We ran MACE-MPA-0 (machine-learned potential) on TiSiN₂O (space group Cm) and found that its shear modulus (Hill average) is 56.47 GPa, its Young's modulus (Hill average) is 142.0 GPa, its Poisson's ratio (Hill average) is 0.257, its longitudinal speed of sound in a polycrystal is 7.563 km/s, its transverse speed of sound in a polycrystal is 4.325 km/s and its elastic Debye temperature is 605.5 K.
We ran PBE+U on FeTbGe₂O₇ (space group C2/m) and found that its lattice constant a is 10.87 Å, its lattice constant b is 8.659 Å, its lattice constant c is 6.769 Å and its β of the conventional cell is 117.4 °.
When SnGe (space group Fmmm) is calculated with PW91, the density of states within about 0.2 eV of the Fermi level is 0.403 states/eV per atom.
We ran r2SCAN+rVV10 on Pb₄SSeTe₂ (space group Fmmm) (remark: doubtful: it includes the strain energy of another functional's geometry) and found that its energy relative to the Pmm2 order is -2.177 meV/atom.